Computed values

Within LAK, oxygen vacancy in TiN(001)/m-HfO2(010)/TiN(001) stack with oxygen content raised by 7.5 atoms per nm² (1.6 Å from the electrode's outer plane at interface 1, at a site bonded to 1 Hf + 1 Ti, 9.4×10¹³ per cm²) (remark: one site in one model; only metastable here; only its sign was checked against measurements) is found to have a shift of the electron barrier (positive if the effective work function rises) of -0.22 eV. Within PBEsol, the N_O substitution in the Ru(0001)/amorphous SiO2/Ru(0001) sandwich containing 1.1 extra O per nm² (1.2 Å from the electrode's outer plane at interface 1, at a site bonded to 1 Ru + 1 Si, 10.5×10¹³ per cm²) (remark: one site in one model; the defect moves or rebonds away from this site; only its sign was checked against measurements) is found to have a shift of the electron barrier (positive if the effective work function rises) of -0.20 eV. Within HSE06, interstitial N in a stack of amorphous Al2O3 sandwiched between TiN(001) electrodes (1.7 Å from the electrode's outer plane at interface 1, 8.6×10¹³ per cm²) (remark: one site in one model; includes a wider rearrangement of the stack; another form of the defect shifts it differently; only its sign was checked against measurements) is found to have a shift of the electron barrier (positive if the effective work function rises) of 0.49 eV. O_i in an amorphous-HfO2 stack bounded by W(110) electrodes, with 6.2 more O atoms per nm² (1.3 Å from the electrode's outer plane at interface 1, 8.8×10¹³ per cm²) was studied in r²SCAN (remark: one site in one model; includes a wider rearrangement of the stack; only its sign was checked against measurements), where its shift of the electron barrier (positive if the effective work function rises) equals -0.04 eV. O on N's site in a stack of monoclinic ZrO2(010) between TiN(001) electrodes with 5.5 more O per nm² (4.3 Å inside the electrode from interface 1, at a site bonded to 6 Ti, 9.2×10¹³ per cm²) was studied in LAK (remark: one site in one model; only its sign was checked against measurements), where its shift of the electron barrier (positive if the effective work function rises) equals -0.02 eV. Within PBEsol, O_i in an amorphous-Al2O3 stack bounded by W(110) electrodes, with 6.2 more O atoms per nm² (3.3 Å inside the electrode from interface 1, 8.8×10¹³ per cm²) (remark: one site in one model; only its sign was checked against measurements) is found to have a shift of the electron barrier (positive if the effective work function rises) of 0.00 eV. Within r²SCAN, interstitial oxygen in an m-HfO2(010) stack contacted on both sides by Pt(111) electrodes (1.9 Å from the electrode's outer plane at interface 1, 9.4×10¹³ per cm²) (remark: one site in one model; only its sign was checked against measurements) is found to have a shift of the electron barrier (positive if the effective work function rises) of 0.22 eV. Within r²SCAN, oxygen interstitial in an ruthenium(0001)/amorphous Al2O3/ruthenium(0001) stack (3.5 Å inside the electrode from interface 1, 10.5×10¹³ per cm²) (remark: one site in one model; only its sign was checked against measurements) is found to have a shift of the electron barrier (positive if the effective work function rises) of -0.03 eV. Within LAK, oxygen interstitial in an platinum(111)/amorphous ZrO2/platinum(111) stack (3.7 Å inside the electrode from interface 1, 9.9×10¹³ per cm²) (remark: one site in one model; run without spin; only its sign was checked against measurements) is found to have a shift of the electron barrier (positive if the effective work function rises) of -0.10 eV. Mo on Al's site in a stack of amorphous Al2O3 between Mo(110) electrodes (2.3 Å from the electrode's outer plane at interface 1, at a site bonded to 4 O, 8.9×10¹³ per cm²) was studied in PBEsol (remark: one site in one model; the defect moves or rebonds away from this site; includes another atom's leaving its site; includes a wider rearrangement of the stack; only its sign was checked against measurements), where its shift of the electron barrier (positive if the effective work function rises) equals -0.15 eV. Within HSE06, substitutional oxygen on the nitrogen site in an orthorhombic Hf0.5Zr0.5O2 capacitor with TiN(111) top and bottom electrodes (3.5 Å inside the electrode from interface 1, at a site bonded to 6 Ti, 6.3×10¹³ per cm²) (remark: one site in one model; the oxide holds a little charge at the Fermi level; run without spin; only its sign was checked against measurements) is found to have a shift of the electron barrier (positive if the effective work function rises) of 0.00 eV. Mg in place of Hf in a stack of (001) monoclinic HfO2 between (001) Ti3AlC electrodes (2.9 Å from the electrode's outer plane at interface 1, at a site bonded to 6 O, 7.5×10¹³ per cm²) was studied in HSE06 (remark: one site in one model; run without spin; only its sign was checked against measurements), where its shift of the electron barrier (positive if the effective work function rises) equals 0.30 eV.